{"formula": "ZrSb(010)", "sg": "Cmcm", "case": "15.6 Å thick", "xc": "mTASK", "E_vac − EF [eV]": 4.15}
{"formula": "AgNiTe2", "sg": "R-3m", "case": "Mg substituting for Ag, 1 in 7", "xc": "LDA", "density of states within about 0.4 eV of the Fermi energy [states/eV per atom]": 0.591}
{"formula": "RbLiSnBrCl5", "sg": "P1", "xc": "r2SCAN", "mixing enthalpy with respect to P312 RbLiSnCl6 and P312 RbLiSnBr6 [meV atom⁻¹]": -0.805}
{"formula": "Ca2MnO4", "sg": "Pbam", "xc": "TASK", "magnetization M [μ_B/atom]": 0.43}
{"formula": "W2Sn2S7Se", "sg": "Cm", "case": "neutral tin-on-tungsten antisite (Sn_W), pure-element reservoirs, 36-atom supercell", "xc": "PBEsol", "remark": "doubtful: a reported test of magnetic order or of stability may not show what is said of it", "defect formation enthalpy ΔHf [eV]": 0.19}
{"formula": "Sn3S4Se2", "sg": "R3", "case": "2D sheet, 1 ML", "xc": "r2SCAN+D3(BJ)", "hole effective mass (harmonic mean over directions) [m_e]": 0.550}
{"formula": "Ba2Te2SeS3", "sg": "Amm2", "xc": "LDA", "remark": "doubtful: it includes the strain energy of another functional's geometry", "mixing enthalpy with respect to P4mm BaTeSe2 and P4mm BaTeS2 [meV atom⁻¹]": 7.052}
{"formula": "ScZrRuIn", "sg": "P4mm", "xc": "PBEsol+DMFT", "maximum dynamically screened moment of a d shell in the paramagnetic state [Bohr magnetons]": 0.000, "maximum short-time (τ = 0) d-shell moment [Bohr magnetons]": 1.475, "quasiparticle mass renormalization": 1.024}
{"formula": "BaSnRhGe2", "sg": "Fmm2", "xc": "revTPSS", "density of states within about 0.4 eV of the Fermi energy [states/eV per atom]": 0.418}
{"formula": "TiV3(100)", "sg": "P4/nmm", "case": "8.9 Å thick", "xc": "HSE03", "density of states within about 0.2 eV of the Fermi energy [states/eV per atom]": 0.947}
{"formula": "Sr3AlO4H", "sg": "I4/mcm", "case": "neutral oxygen vacancy defect (Vac_O), 36 atoms per supercell", "xc": "r2SCAN", "calculated widest band gap in the vicinity of the Fermi level [eV]": 2.597, "calculated highest occupied to lowest unoccupied eigenvalue gap [eV]": 2.597}
{"formula": "CaLa2CSn", "sg": "Cmmm", "xc": "r2SCAN", "unit-cell parameter a [Å]": 7.356, "lattice parameter b [Å]": 7.358, "c lattice constant [Å]": 5.061, "theoretical density [g/cm3]": 5.438, "avg. NN distance rNN [Å]": 2.779, "average bond length from C to its 6 closest atoms [Å]": 2.578}
{"formula": "half-Heusler ScRhTe", "case": "cobalt at the rhodium position (Co_Rh), on 1 of 8 sublattice sites", "xc": "PBEsol", "substitution energy E_sub [eV]": 0.83}
{"formula": "TaNbMo2S8", "sg": "Pmm2", "case": "neutral molybdenum vacancy defect (Vac_Mo) (site 1 of 2), pure-element reservoirs, 24-atom supercell", "xc": "OFR2", "remark": "doubtful: it includes the strain energy of another functional's geometry", "defect formation enthalpy ΔHf [eV]": 6.47}
{"formula": "Zr3TiWSi3", "sg": "P-6c2", "case": "neutral native silicon interstitial (Si_i), 32 atoms per supercell", "xc": "r2SCAN", "maximum displacement of a host atom from its unrelaxed position [Å]": 0.135}
{"formula": "PtPd9Ag2", "sg": "P4/mmm", "case": "neutral Ag-on-Pd antisite (site 4 of 4), 24-atom cell", "xc": "r2SCAN", "remark": "doubtful: the cell, or its vacuum, may be too small for this result", "average outward displacement of the defect's nearest neighbors [Å]": 0.011}
{"formula": "NaGeBiTe3", "sg": "P3m1", "case": "neutral native bismuth interstitial (Bi_i), 24 atoms per supercell", "xc": "PBEsol", "remark": "doubtful: the moment doesn't fit the electron count, so bands are partly filled on this k-mesh", "M_tot per cell [Bohr magnetons]": 0.532, "largest on-site spin moment [Bohr magnetons]": 0.079}
{"formula": "FeCoNi(001)", "sg": "Pnma", "case": "11.2 Å thick", "xc": "r2SCAN", "remark": "doubtful: the cells may differ in a second way, such as a distortion that only some of them made, so their differences needn't come from the stated change", "surface energy γ [J/m^2]": 2.03}
{"formula": "KPb2C2O6F", "sg": "P63/mmc", "case": "2D sheet, 2L", "xc": "r2SCAN+rVV10", "effective mass of electrons [m_e]": 0.93}
{"formula": "LaYAuZn", "sg": "P4mm", "case": "neutral yttrium vacancy defect (Vac_Y), pure-element reservoirs, 32-atom supercell", "xc": "r2SCAN", "defect formation enthalpy ΔHf [eV]": 1.62}
{"formula": "Cu10AlZn3Ga2", "sg": "Amm2", "xc": "r2SCAN", "density of states within about 0.4 eV of the Fermi energy [states/eV per atom]": 0.246}
{"formula": "Y8SiTe3Se3", "sg": "R-3m", "case": "S substituting for Se, 1 in 6", "xc": "OFR2", "density of states within about 0.4 eV of the Fermi energy [states/eV per atom]": 0.458}
{"formula": "SrPdGa2(11-20)", "sg": "R-3m", "case": "4.3 Å thick", "xc": "r2SCAN", "avg. NN distance rNN [Å]": 2.713, "slab thickness between the outermost nuclei [Å]": 2.228, "shortest interatomic distance [Å]": 2.542}
{"formula": "HfAg3S4", "sg": "P-43m", "case": "neutral hafnium vacancy defect (Vac_Hf), pure-element reservoirs, 32-atom supercell", "xc": "PET-MAD-S 1.6 (machine-learned potential)", "defect formation enthalpy ΔHf [eV]": 8.11}